Calculated properties

A zirconium atom occupying an yttrium lattice site adjacent to a fluorine atom occupying an oxygen lattice site in bixbyite O3Y2 (charge -1, spin 1/2, on the Y site with 6 O at a mean 2.28 Å, about C1 symmetry, nucleus: Y with 6 O at 2.24 to 2.39 Å, 3.77 Å from the atom with the most spin) was studied in DD-PBE0 on HSE06 geometries (remark: hardly checked against measurements for such a metal; the orbital term is left out, and may be large; the isotropic part lacks core polarization), where its isotropic ⁸⁹Y hyperfine coupling a equals -27.1 MHz and its axial ⁸⁹Y hyperfine coupling b (A∥ = a + 2b) equals -3.05 MHz.